DFT results

PBE predicts that ordered Mg0.75Cd0.25O (Pm-3m) ((111)-plane biaxial strain: -1.5%, cell clamped out of plane) has a ⟨dNN⟩ of 2.196 Å, a distance from cadmium to the closest atom in its first coordination shell of 2.196 Å and a largest Cd–ligand distance in the first coordination shell of 2.196 Å.